DFT-LDA gives a (110) film of SnPbS2 (about 12 Å thick ({100} on the underlying cubic axes)) an electron affinity of 3.49 eV.

GGA-PBE gives the (11-20) face of MgZnSe2 (space group P3m1) (t_film = 6.2 Å) an electron affinity of 3.54 eV.

GGA-PBEsol gives a nanosheet of In5GaTe2Se4 (remark: doubtful) an electron affinity of 4.47 eV.

r2SCAN+D3(BJ) predicts that the (11-20) surface of In2AlP2As (space group P3m1) (6.2 Å film) has an electron affinity of 4.62 eV.

GGA-PBEsol gives the (11-20) face of β-KBiS2 (t_film = 12.3 Å) an electron affinity of 2.71 eV.

DFT-LDA gives a nanosheet of Ge2TeSe an electron affinity of 3.54 eV.

HSE06@PBE gives a nanosheet of GaS (space group P6_3mc) (2-layer slab) an electron affinity of 3.56 eV.

GGA-PBE gives the (010) face of KCNS (space group Pbcm) (t_film = 13.1 Å) an electron affinity of 1.77 eV.